Task: estimate the rVV10 result for Hf2TeSe3 (Cm).
Answer: volume per atom 27.4 Å3/atom

Q: What does vdW-DF3-opt1 give for Y2ZnAl (P4/mmm, no. 123)?
A: The ΔE_f is -0.44 eV/atom.